Computed values

aluminum nitride, Be-for-Al substitution neighboring a Ti-for-Al substitution, charge -1, spin 1/2, about Cs symmetry, nucleus: Al with 4 N at 1.87 to 1.92 Å, 3.26 Å from the atom with the most spin, mean of 2 alike / PBEsol on HSE06 geometries (remark: the isotropic part lacks core polarization) / ²⁷Al isotropic hyperfine coupling constant 14.2 MHz / ²⁷Al anisotropic hyperfine constant b (A∥ = a + 2b) 1.14 MHz